First-principles data

| crystal | space group | case | method | result |
|---|---|---|---|---|
| SrNiC₂ | Amm2, orthorhombic | n-type conduction | HSE06 with spin–orbit coupling | largest ratio of power factor to scattering time at 300 K 10 ×10¹⁰ W/(m K² s); largest ratio of power factor to scattering time at 600 K 31 ×10¹⁰ W/(m K² s); largest ratio of power factor to scattering time at 900 K 52 ×10¹⁰ W/(m K² s) |
| Sr₂AuN | Cmcm, orthorhombic | - | r2SCAN | pressure coefficient dω/dp of the highest optical phonon 8.2 cm-1/GPa; Grüneisen parameter of the highest-frequency mode 1.03; γ_min for phonon modes with ω ≥ 50 cm-1 -0.1; modulus of volume elasticity 52 GPa |